Computed values

triclinic LiY₇Cu₁₅TaO₃₂ (space group P1, no. 1) was studied in r²SCAN+U, where its computed energy gap equals 0.3 eV. Within DFT-r2SCAN, cubic Na₇O(O₂)(PO₄) (space group P2₁3, no. 198) is found to have a mass per unit volume of 2.53 g/cm^3 and an E_coh per atom of 3.82 eV per atom. hexagonal La₃CuSnS₇ (space group P6₃, no. 173) was studied in DFT-r2SCAN, where its V/N equals 24 Å^3/atom. Within DFT-r2SCAN, rhombohedral Mg₃Ta₈Os₃Ir₅Al₃Sn₅ (space group R3m, no. 160) is found to have a bulk modulus B of 191 GPa. Within r²SCAN+rVV10, cubic Rh₈CdZn₇Sb₈(331) (space group Fm3̄m, no. 225) is found to have a surface energy of 1.2 J m-2. Within r²SCAN+rVV10, Sc3TaN4 (space group Cmmm) is found to have a V/N of 11 Å^3/atom. tetragonal SrAgGa₆(101) (space group P4/mmm, no. 123) was studied in DFT-r2SCAN, where its work function equals 3.5 eV. Within DFT-r2SCAN, Y2HfS5 (space group C2/m) is found to have a net magnetization of 0.0 μB per atom.